Calculated properties

Formula & Space group & System & Theory & Remark & Effective activation energy of Zr vacancy diffusion along the c axis at 300 °C (formation + migration) [eV] \\
\hline
Zr$_{4}$Al$_{3}$ & P6/mmm & Zr excess of 0.2 at.% & r2SCAN + dilute-defect thermodynamics & this method missed its lab check on diffusion in compounds & 3.32 \\